| Crystal | Space group | Method | Formation energy from the elements [eV per atom] |
|---|---|---|---|
| NiCsF$_6$ | P$\bar{1}$, triclinic | r2SCAN+U | -1.65 |